DFT results

With OFR2, we obtain for Y$_2$Cu$_2$Te (space group P$\bar{6}$m2, #187) a V/N of 22.6 Å³ per atom.
Calculations on Ag3AsSe4 (space group P-43m) with SG4 yield a VRH shear modulus G of 9.44 GPa, a Young's modulus E in the Hill approximation of 26.84 GPa, a single-crystal elastic constant C11 of 63.18 GPa, a single-crystal elastic constant C12 of 53.50 GPa, a single-crystal elastic constant C44 of 14.73 GPa and a VRH Poisson's ratio of 0.421.
Calculations on D03 Cu$_3$Al (biaxial ε$_∥$ = +0.75%, (110) plane) with SevenNet-0 (machine-learned potential) yield a V/N of 12.5 Å³ per atom.
Calculations on AuLi$_2$ (space group Immm, #71) with DFT-PBEsol yield a near-Fermi-level density of states (DOS, window half-width ≈ 0.2 eV) of 0.277 states/eV per atom and an avg. Fermi velocity v$_F$ of 7.969 10⁵ m/s.